First-principles data

We ran r2SCAN+rVV10 on the reaction La-O + HF → La-F + H-O of one molecule with one La-O bond in amorphous La2Hf2O7 (at one 2.43 Å bond picked for a low transition state, with the attacked La bonded to 5 O, and the leaving O to 1 Hf and 2 La at angles of 118° and 129° to the bond, before the molecule comes) (remark: a learned potential made the glass) and found that its Bader atomic charge Q of the attacked lanthanum centre is 2.14 e and its partial charge (Bader) on the leaving O is -1.34 e.

We ran r2SCAN+rVV10 on the reaction La-O + HCl → La-Cl + H-O of one molecule with one La-O bond in LaAlO3 glass (one representative 2.43 Å bond, the attacked lanthanum having 8 O neighbours and the leaving O having 4 La neighbours at 103°, 105° and 110° from the bond, in the reacted configuration) (remark: a learned potential made the glass; other bonds change too; the molecule falls apart with no barrier; the attacked bond doesn't fully break) and found that its Bader atomic charge Q of the attacked lanthanum centre is 2.11 e, its partial charge (Bader) on the leaving O is -1.36 e, its Bader charge of the molecule-derived Cl is -0.73 e and its Bader charge on the transferred H atom is 0.59 e.